DFT results

HfO2 (amorphous), reaction Hf-O + HBr → Hf-Br + H-O of one molecule with one Hf-O bond, at one 2.26 Å bond picked as typical, with the attacked Hf bonded to 7 O, and the leaving O to 4 Hf at angles of 103°, 114° and 137° to the bond, before the molecule comes
functional: r²SCAN+rVV10
remark: a learned potential made the glass
Bader charge of the attacked Hf: 2.65 e
Bader charge of the leaving O: -1.36 e